formula	space group	case	theory	work function [eV]
InPt(11-20) slab	P63/mmc, No. 194	-	r2SCAN	4.4
AlZnPt2(213) slab	I4/mmm, No. 139	-	r2SCAN+rVV10	4.8
Co5Ni2	C2/m	(112) surface	r2SCAN	5.0
LaTa2O6	C2/m	(10-1) surface	r2SCAN	2.1
Hf9RbN10(0001) slab	P-3m1, No. 164	-	r2SCAN	2.5
SnTaZr2ScC3(10-10) slab	P63mc, No. 186	-	r2SCAN	3.5
Pd6Ni10B(110) slab	Im-3m, No. 229	-	r2SCAN	4.7
PtNiV(010) slab	Ama2, No. 40	-	r2SCAN	4.9
Li3Mg2Ni2	R-3m	(0001) surface, no spin	r2SCAN	2.8
WTa4Ge3(411) slab	I4/mcm, No. 140	-	r2SCAN	4.2
Al2BeCoTi2(101) slab	Cmcm, No. 63	-	r2SCAN	4.4
NbLi2O3(105) slab	Immm, No. 71	-	r2SCAN	2.3
AlMoWTa(210) slab	Pmmm, No. 47	-	r2SCAN	4.5
Al2MnSi(10-12) slab	P63/mmc, No. 194	-	r2SCAN	4.2
LiCe2Os3	C2/m	(001) surface	r2SCAN	2.6
Hf5Ge3(10-12) slab	P63/mcm, No. 193	-	r2SCAN	4.0
PdFeTi2(110) slab	Fm-3m, No. 225	-	r2SCAN	4.2
Cu6Cs2S5(107) slab	I4/mmm, No. 139	-	r2SCAN	4.2
Ni2B	I4/mcm	(312) surface, no spin	r2SCAN	5.1
Co4MnGe6(100) slab	I-42m, No. 121	-	r2SCAN	4.5
GaV5C2(121) slab	Immm, No. 71	-	r2SCAN	4.2
NiMn3Ge3(101) slab	Pnma, No. 62	-	r2SCAN	4.4
Ni7Si	P4332	(100) surface	r2SCAN	4.9
Ni2BeSi	Fm-3m	(331) surface, no spin	r2SCAN	4.8
ZnCo2Sb(0001) slab	P-3m1, No. 164	-	r2SCAN	4.6
NiIrGe2	P21	(101) surface, no spin	r2SCAN+rVV10	4.5
Ca2MgCu2	Immm	(100) surface	r2SCAN	2.5
Sn2InCuPt3Hf3(010) slab	Imm2, No. 44	-	r2SCAN	4.1
RuV3(211) slab	Fm-3m, No. 225	-	r2SCAN	4.0
Ni2As(101) slab	P4/nmm, No. 129	spin-paired calculation	r2SCAN	4.7
TbY2Ni6B6C3	I4/mmm	(116) surface, no spin	r2SCAN	4.0
Pd2MgSb(110) slab	Fm-3m, No. 225	-	r2SCAN	4.3